Simulation summary

Cu(iPr-amd) adsorbed on Al/Cu-terminated θ-CuAl2(101), iPr-amd: N,N'-diisopropylacetamidinate
functional: r2SCAN+rVV10//rev-vdW-DF2
remark: the same calculation in rev-vdW-DF2 missed its lab check
adsorption energy (negative if bound): -5.14 eV
formation energy (against Cu(s), CH4(g), NH3(g) and H2(g)): 5.75 eV

CH₄ adsorbed on α-quartz SiO₂(10-10) with 7.6 vicinal silanol groups per square nanometre, intact molecule, surface coverage 0.76 nm^-2
functional: ωB97M-V//r2SCAN+rVV10
remark: the same calculation in r2SCAN+rVV10 missed its lab check
adsorption energy (negative if bound): -0.15 eV

SiH₄ adsorbate on the Si-terminated (011) surface of PtSi (axis setting b < a < c) precovered with 5.1 F atoms per nm², 1.58 nm² surface supercell
functional: r2SCAN+rVV10//rev-vdW-DF2
remark: the same calculation in rev-vdW-DF2 missed its lab check on clean surfaces; it may split as it lands
adsorption energy (negative if bound): -0.30 eV
change in adsorption energy from the clean surface (positive if weaker): -0.06 eV

atomic I adsorbed on Ru(0001) precovered with 1.9 chd per nm², 1.59 nm² cell, chd: 1,3-cyclohexadiene
functional: r2SCAN+rVV10//rev-vdW-DF2
remark: the same calculation in rev-vdW-DF2 missed its lab check on clean surfaces
adsorption energy (negative if bound): -3.63 eV

H₂ on γ-TiAl(110), Al-terminated, precovered with N (13.9 nm⁻²), 1.37 nm² surface supercell
functional: rev-vdW-DF2
remark: this method missed its lab check on clean surfaces; the surface itself rearranges; the layer rearranges into a lower form than its reference; an adsorbed state may be short-lived; the layer has a lower arrangement that the search missed; may include a further rebuilding of the surface
adsorption energy (negative if bound): -0.21 eV
change in adsorption energy from the clean surface (positive if weaker): -0.17 eV

AlI₃_ad on the RhAl(110) facet terminated by both Al and Rh in the presence of 15.8 preadsorbed aluminum atoms per nm², 1.01 nm² surface supercell
functional: r2SCAN+rVV10//rev-vdW-DF2
remark: the same calculation in rev-vdW-DF2 missed its lab check on clean surfaces; the surface itself rearranges
adsorption energy (negative if bound): -2.02 eV

EtOH adsorbed on fluorinated α-Al2O3(0001), with 5.1 terminal F and 5.1 bridging F per nm², intact molecule, surface coverage 0.73 nm^-2
functional: ωB97M-V//r2SCAN+rVV10
remark: not checked against measurements; a bond of the surface opens
adsorption energy (negative if bound): -1.68 eV

SiH₂Cl₂ adsorbed on the Co/Si-terminated (100) surface of CoSi at an acetylacetonate precoverage of 2.6 nm⁻², 1.56 nm² cell, acac: acetylacetonate
functional: rev-vdW-DF2
remark: this method missed its lab check on clean surfaces; it may split as it lands
adsorption energy (negative if bound): -0.52 eV